DFT results

two H sitting in one O vacancy of amorphous In-Ga-Zn oxide having In:Ga:Zn = 1:2:1 was studied in HISS (remark: a learned potential made the glass; not checked against measurements), where its standard deviation over sites of the reaction energy per H of filling the vacancy from H2 gas (charge 0 when empty and 0 when filled, Fermi level at the conduction band minimum) equals 0.12 eV and its standard deviation over sites of the reaction energy per H of filling the vacancy from H2 gas (charge +2 when empty and 0 when filled, Fermi level at the conduction band minimum) equals 0.26 eV. Within HSE06 (relaxed in HSE06), H_O in a-InGaZnO₄ (cooling rate 3 K/ps) (remark: a learned potential made the glass; not checked against measurements) is found to have a standard deviation over sites of the reaction energy per H of filling the vacancy from H2 gas (charge 0 when empty and +1 when filled, Fermi level at the conduction band minimum) of 0.38 eV and a standard deviation over sites of the reaction energy per H of filling the vacancy from H2 gas (charge +2 when empty and +1 when filled, Fermi level at the conduction band minimum) of 0.62 eV. an O vacancy holding two H in amorphous In-Ga-Zn oxide (In:Ga:Zn = 1:1:2) was studied in HSE06 (relaxed in HSE06) (remark: a learned potential made the glass; not checked against measurements), where its standard deviation over sites of the reaction energy per H of filling the vacancy from H2 gas (charge 0 when empty and 0 when filled, Fermi level at the conduction band minimum) equals 0.18 eV and its standard deviation over sites of the reaction energy per H of filling the vacancy from H2 gas (charge +2 when empty and 0 when filled, Fermi level at the conduction band minimum) equals 0.24 eV. the V_O+H complex in a-InZnO with In:Zn = 1:1 was studied in DD-PBE0 (remark: a learned potential made the glass; not checked against measurements), where its standard deviation over sites of the reaction energy per H of filling the vacancy from H2 gas (charge 0 when empty and +1 when filled, Fermi level at the conduction band minimum) equals 0.32 eV and its standard deviation over sites of the reaction energy per H of filling the vacancy from H2 gas (charge +2 when empty and +1 when filled, Fermi level at the conduction band minimum) equals 0.37 eV. Within HSE06 (relaxed in HSE06), two H sitting in one O vacancy of amorphous In-Ga-Zn oxide having In:Ga:Zn = 5:1:6 (remark: a learned potential made the glass; not checked against measurements) is found to have a standard deviation over sites of the reaction energy per H of filling the vacancy from H2 gas (charge 0 when empty and 0 when filled, Fermi level at the conduction band minimum) of 0.20 eV and a standard deviation over sites of the reaction energy per H of filling the vacancy from H2 gas (charge +2 when empty and 0 when filled, Fermi level at the conduction band minimum) of 0.17 eV. Within DD-PBE0, two H trapped at one O vacancy in amorphous In–Ga–O with an In:Ga cation ratio of 1:1 (remark: a learned potential made the glass; not checked against measurements) is found to have a standard deviation over sites of the reaction energy per H of filling the vacancy from H2 gas (charge 0 when empty and 0 when filled, Fermi level at the conduction band minimum) of 0.19 eV and a standard deviation over sites of the reaction energy per H of filling the vacancy from H2 gas (charge +2 when empty and 0 when filled, Fermi level at the conduction band minimum) of 0.41 eV. Within HSE06 (relaxed in HSE06), two H trapped at one O vacancy in amorphous In–Zn–O with an In:Zn cation ratio of 5:1 (remark: a learned potential made the glass; not checked against measurements) is found to have a standard deviation over sites of the reaction energy per H of filling the vacancy from H2 gas (charge +2 when empty and 0 when filled, Fermi level at the conduction band minimum) of 0.25 eV and a standard deviation over sites of the reaction energy per H of filling the vacancy from H2 gas (charge 0 when empty and 0 when filled, Fermi level at the conduction band minimum) of 0.54 eV. the V_O+H complex in a-InZnO with In:Zn = 1:2 was studied in HISS (remark: a learned potential made the glass; not checked against measurements), where its standard deviation over sites of the reaction energy per H of filling the vacancy from H2 gas (charge 0 when empty and +1 when filled, Fermi level at the conduction band minimum) equals 0.39 eV and its standard deviation over sites of the reaction energy per H of filling the vacancy from H2 gas (charge +2 when empty and +1 when filled, Fermi level at the conduction band minimum) equals 0.48 eV. Within DD-PBE0, a V_O+2H complex in a-In₂O₃ (remark: a learned potential made the glass; not checked against measurements) is found to have a standard deviation over sites of the reaction energy per H of filling the vacancy from H2 gas (charge 0 when empty and 0 when filled, Fermi level at the conduction band minimum) of 0.18 eV and a standard deviation over sites of the reaction energy per H of filling the vacancy from H2 gas (charge +2 when empty and 0 when filled, Fermi level at the conduction band minimum) of 0.25 eV. single hydrogen atom at an oxygen vacancy site in amorphous In-Ga-Zn oxide, cation ratio In:Ga:Zn = 2:3:1 was studied in HSE06 (relaxed in HSE06) (remark: a learned potential made the glass; not checked against measurements), where its standard deviation over sites of the reaction energy per H of filling the vacancy from H2 gas (charge 0 when empty and +1 when filled, Fermi level at the conduction band minimum) equals 0.40 eV and its standard deviation over sites of the reaction energy per H of filling the vacancy from H2 gas (charge +2 when empty and +1 when filled, Fermi level at the conduction band minimum) equals 0.55 eV. Within r²SCAN, the V_O+H complex in a-GaZnO with Ga:Zn = 2:1 (remark: a learned potential made the glass; not checked against measurements) is found to have a standard deviation over sites of the reaction energy per H of filling the vacancy from H2 gas (charge 0 when empty and +1 when filled, Fermi level at the conduction band minimum) of 0.36 eV and a standard deviation over sites of the reaction energy per H of filling the vacancy from H2 gas (charge +2 when empty and +1 when filled, Fermi level at the conduction band minimum) of 0.49 eV. Within HSE06, two H trapped at one O vacancy in amorphous Ga–Zn–O with an Ga:Zn cation ratio of 1:5 (remark: a learned potential made the glass; not checked against measurements) is found to have a standard deviation over sites of the reaction energy per H of filling the vacancy from H2 gas (charge 0 when empty and 0 when filled, Fermi level at the conduction band minimum) of 0.30 eV and a standard deviation over sites of the reaction energy per H of filling the vacancy from H2 gas (charge +2 when empty and 0 when filled, Fermi level at the conduction band minimum) of 0.39 eV. Within r²SCAN, an O vacancy holding two H in amorphous In-Ga-Zn oxide (In:Ga:Zn = 1:3:2) (remark: a learned potential made the glass; not checked against measurements) is found to have a standard deviation over sites of the reaction energy per H of filling the vacancy from H2 gas (charge 0 when empty and 0 when filled, Fermi level at the conduction band minimum) of 0.08 eV and a standard deviation over sites of the reaction energy per H of filling the vacancy from H2 gas (charge +2 when empty and 0 when filled, Fermi level at the conduction band minimum) of 0.29 eV. Within HISS, an O vacancy holding one H in amorphous In-Ga oxide (In:Ga = 3:1) (remark: a learned potential made the glass; not checked against measurements) is found to have a standard deviation over sites of the reaction energy per H of filling the vacancy from H2 gas (charge 0 when empty and +1 when filled, Fermi level at the conduction band minimum) of 0.26 eV and a standard deviation over sites of the reaction energy per H of filling the vacancy from H2 gas (charge +2 when empty and +1 when filled, Fermi level at the conduction band minimum) of 0.56 eV. two H trapped at one O vacancy in amorphous In–Zn–O with an In:Zn cation ratio of 1:3 was studied in HISS (remark: a learned potential made the glass; not checked against measurements), where its standard deviation over sites of the reaction energy per H of filling the vacancy from H2 gas (charge 0 when empty and 0 when filled, Fermi level at the conduction band minimum) equals 0.25 eV and its standard deviation over sites of the reaction energy per H of filling the vacancy from H2 gas (charge +2 when empty and 0 when filled, Fermi level at the conduction band minimum) equals 0.35 eV. Within HSE06, an O vacancy holding one H in amorphous In-Ga-Zn oxide (In:Ga:Zn = 2:1:1) (remark: a learned potential made the glass; not checked against measurements) is found to have a standard deviation over sites of the reaction energy per H of filling the vacancy from H2 gas (charge 0 when empty and +1 when filled, Fermi level at the conduction band minimum) of 0.33 eV and a standard deviation over sites of the reaction energy per H of filling the vacancy from H2 gas (charge +2 when empty and +1 when filled, Fermi level at the conduction band minimum) of 0.39 eV.